Calculations on Ca5Fe2As6 (Pbam) with DFT (PBE) yield a maximum local spin moment of 2.830 μB.